Task: estimate the PBEsol result for NbMnB4 [Pmmm] (+1.5% uniaxial strain along [010]).
Answer: net magnetic moment μ 0.00 μB/atom

Q: What does PBE give for zinc(II) oxide (+0.5% uniaxial strain parallel to [0001]) (remark: doubtful)?
A: The static relative permittivity is 11.2.
In experiments on unstrained ZnO (hexagonal, P63mc), the static permittivity is 8.2.

Task: estimate the PBE result for orthorhombic Ba₄BiAs [Cmcm, orthorhombic].
Answer: lattice parameter a 7.374 angstrom, b 18.62 angstrom, unit cell dimension c 7.424 angstrom, volumetric mass density 5.430 g/cm³, mean distance to the closest neighbouring atom 3.479 angstrom and minimum first-shell coordination distance d_min of Ba 3.402 angstrom

Task: estimate the PBE result for rhombohedral Pb₂Au₃Sb₃O₈ [R32, rhombohedral].
Answer: DOS within ~0.4 eV of E_F 0.379 states/eV per atom

Task: estimate the PBE+U result for orthorhombic EuSc₂PtSi₃ [Pnma, orthorhombic].
Answer: maximum site-projected spin moment 6.740 Bohr magnetons

Task: estimate the PBE result for CsSb4F13 [I-4] (remark: doubtful: it includes the strain energy of another functional's geometry).
Answer: formation enthalpy -2.43 eV per atom

Q: What does PBEsol give for tetragonal CoAgAl₂ [P4/mmm, tetragonal]?
A: The formation enthalpy is -0.35 eV per atom.

Task: estimate the HSEsol result for a two-dimensional structure of TiSnF₈ (strained +1% along both in-plane axes).
Answer: computed VBM–CBM gap 6.03 eV